Calculated properties

| compound | system | functional | remark | ΔE_stack vs. AbC AbC [meV per unit cell] |
|---|---|---|---|---|
| a parallel bilayer of CdI2-type ZnCl2 midway between AbC AbC and AbC BcA stacking | sites lettered from the bottom, anions in capitals | HSE06-D3(BJ) on r²SCAN+rVV10 geometries | not checked against measurements; sensitive to the layer spacing, which this method didn't relax | 10.62 |